Computed values

We ran a mean-field microkinetic model on RPBE//rev-vdW-DF2 (worse than guessing on published processes) on Ir deposition on the (111) face of Ir via thermal ALD half-cycles of Ir(acac)3 and CH3CH2OH (doses: 10 Pa for 2 s then 100 Pa for 10 s, with 5 s purges, acac: acetylacetonate) (remark: this model missed its lab check; the model has no sink for the precursor's carbon, so any that stays limits growth; no growth of Ir; that may be false, as this functional puts deposition too far uphill) and found that its net growth per cycle (GPC) of Ir at 100 °C is 0.00 atoms/nm², its net growth per cycle (GPC) of Ir at 200 °C is 0.00 atoms/nm², its net growth per cycle (GPC) of Ir at 300 °C is 0.00 atoms/nm² and its net growth per cycle (GPC) of Ir at 400 °C is 0.00 atoms/nm².

We ran ωB97X-D3(BJ) on gaseous Ga(O2CH)3 (name: tris(formato)gallium) and found that its Hirshfeld charge of the gallium atom is 0.60 e and its Hirshfeld charge on each formato ligand is -0.20 e.

We ran RPBE on the Σ39 (752)[-111] symmetric tilt grain boundary in CsCl-type RhAl (remark: not checked against measurements) and found that its work of separation is 2.33 J/m².

We ran r2SCAN + Boltzmann transport with a constant relaxation time on CaCu5-type Cu5Y [#191] (structure optimized with r2SCAN) (remark: this method missed its lab check on Hall coefficients for a constant mean free path; so anisotropic that a polycrystal's value can lie far from the mean) and found that its 295 K ordinary Hall coeff. (low field, B along a, − for electrons, + for holes) is -0.918 ×10⁻¹⁰ m³/C, its 295 K low-field ordinary Hall coefficient (B along c, electrons negative, holes positive) is -4.46 ×10⁻¹⁰ m³/C and its direction-averaged initial slope dρ_H/dB of the ordinary Hall resistivity at 295 K (negative if electron-like) is -2.10 ×10⁻¹⁰ m³/C.

When the reaction N-H* + MoCl5 → N-MoCl4* + HCl at a full inhibitor layer of trichloro(propyl)silane (bound by Si(nPr)Cl3 + H* → SiC3H7Cl2* + HCl; 2.6 per nm²) on a-Si3N4 with 4.3 NH2/nm² and 4.3 NH/nm² (1.16 nm² supercell) is calculated with rev-vdW-DF2//r2SCAN+rVV10 (remark: not checked against measurements; its edge-sharing tetrahedra may be unusually reactive; one patch of a glass that a learned potential made; the slab has a lower form), the final-state energy with products adsorbed, relative to reactants at infinite separation is 1.22 eV and the reaction energy including product desorption, relative to the separated reactants is 0.77 eV.

When bond cleavage in Mo(NH2)(OH)* yielding Mo(NH)(OH)* and H* on the Mo/N-terminated (001) facet of β-phase Mo2N is calculated with harmonic transition-state theory on rev-vdW-DF2 (remark: this method missed its lab check on barriers; the program warned about an electronic state), the log10(kf/s⁻¹) at 200 °C is 3.4, the log10(kf/s⁻¹) at 300 °C is 5.2, the log10(kf/s⁻¹) at 400 °C is 6.4 and the log10 kb (s⁻¹ per site, unit coverages) at 300 °C is 1.4.

We ran r2SCAN-D4/SMD//B3LYP-D4 with 12 explicit outer waters on the aqueous half-reaction [Co(OH)(H2O)5]²⁺ + e⁻ ⇌ [Co(OH)(H2O)5]⁺ (remark: the method's mean absolute error on like measurements is 0.30 V) and found that its standard-state reduction potential referenced to SHE is 0.79 V.

We ran DD-RSH-CAM on interstitial F in MgO [Fm-3m] (remark: a lower state may be missing; the guest may have taken a host atom's site; the host's gap may be too wide; this method missed its lab check) and found that its E(1+/1−) - E_VBM is 4.38 eV and its E_CBM - E(1+/1−) is 4.15 eV.